Calculated properties

La6CoZn2 [P-62m, #189], neutral Co self-interstitial, cell size N_atoms = 27
functional: r2SCAN+rVV10
DOS near EF (about ±0.4 eV): 1.039 states/eV per atom

BaSr4Ca8 [C2/m, #12]
functional: DFT-PBEsol
DOS near EF (about ±0.4 eV): 1.334 states/eV per atom
Voigt–Reuss–Hill shear modulus: 6.91 GPa
polycrystalline Young's modulus (Hill): 17.96 GPa
polycrystalline Poisson's ratio ν (Hill average): 0.300
polycrystalline longitudinal sound velocity: 3.255 km/s
vt (polycrystal): 1.740 km/s

La6Ir2CoAu [R3, #146], substitutional Li on the Au site, substituted fraction x = 1/4
functional: DFT-PBEsol
DOS near EF (about ±0.4 eV): 0.810 states/eV per atom

Ti2Ag [I4/mmm, #139], substitutional W on the Ag site, substituted fraction x = 1/9
functional: rev-vdW-DF2
DOS near EF (about ±0.4 eV): 0.759 states/eV per atom

CsCl-type RhIn, substitutional Ta on the Rh site, substituted fraction x = 1/16
functional: DFT-HSE06
DOS near EF (about ±0.4 eV): 0.383 states/eV per atom

copper(I) hexafluoroantimonate [Fm-3m, #225]
functional: r2SCAN-L
DOS near EF (about ±0.4 eV): 0.334 states/eV per atom
spin polarisation in the vicinity of the Fermi level: -32.24 %
largest on-site spin moment: 0.120 μB

TaSiGe [P3112, #151]
functional: DFT-PBEsol
DOS near EF (about ±0.4 eV): 0.309 states/eV per atom
Voigt–Reuss–Hill shear modulus: 132.2 GPa
polycrystalline Young's modulus (Hill): 318.8 GPa
ΔE_mix vs. P6422 TaSi2 and P6422 TaGe2: 22.91 meV atom⁻¹
polycrystalline Poisson's ratio ν (Hill average): 0.206
polycrystalline longitudinal sound velocity: 5.870 km/s

TaCoCuAl [P4mm], Fe substituting for Co, 1 in 8
functional: DFT-r2SCAN
DOS near EF (about ±0.4 eV): 0.595 states/eV per atom

Nb10LiGa7 [Cm, #8], two solute atoms near each other
functional: DFT-r2SCAN
DOS near EF (about ±0.4 eV): 0.498 states/eV per atom

awaruite (Ni3Fe), substitutional Sb on the Ni site, substituted fraction x = 1/24
functional: DFT-r2SCAN
DOS near EF (about ±0.4 eV): 0.710 states/eV per atom
spin polarisation in the vicinity of the Fermi level: -59.28 %
total magnetization of the cell: 40.94 μB
largest on-site spin moment: 3.237 μB

LaMnSi [P4/nmm, #129], neutral La-on-Mn antisite defect, cell size N_atoms = 24
functional: DFT-PBEsol
DOS near EF (about ±0.4 eV): 0.957 states/eV per atom
spin polarisation in the vicinity of the Fermi level: -16.20 %
total magnetization of the cell: 12.01 μB
largest on-site spin moment: 2.098 μB

Nb3Pd2 [I4/mmm], neutral Pd vacancy, 25-atom cell
functional: r2SCAN+D3(BJ)-ATM
DOS near EF (about ±0.4 eV): 0.757 states/eV per atom

LaVNiP2 [I-4m2, #119], neutral La monovacancy, cell size N_atoms = 25
functional: DFT-PBEsol
DOS near EF (about ±0.4 eV): 0.731 states/eV per atom
spin polarisation in the vicinity of the Fermi level: 9.55 %
total magnetization of the cell: 4.548 μB
largest on-site spin moment: 0.719 μB

CaMg2Cu2 [I4/mmm], neutral Ca-on-Mg antisite, 25-atom cell
functional: OFR2
DOS near EF (about ±0.4 eV): 0.477 states/eV per atom

Np2O2IBr [Imma, #74]
functional: rev-vdW-DF2
remark: doubtful
DOS near EF (about ±0.4 eV): 1.807 states/eV per atom
spin polarisation in the vicinity of the Fermi level: 99.91 %

Pd5AuCu2 [I4/mmm], neutral C interstitial, 32-atom cell
functional: vdW-DF2
DOS near EF (about ±0.4 eV): 0.736 states/eV per atom